LC-ωPBE gives an O vacancy near the interface of amorphous SiO2 on β-Ga2O3(-201) (5.1 Å into the amorphous SiO2 from interface 1, total charge 0, reaction: Si-Si + a free H atom → Si• + H-Si, or a bridge of H) (remark: one path at one site in one model; not checked against measurements) an E_init relative to the isolated neutral site and a free H atom of 0.19 eV, a TS energy relative to the neutral site and a gas-phase H atom of 0.26 eV and an E_FS relative to neutral site + free H atom of -1.09 eV.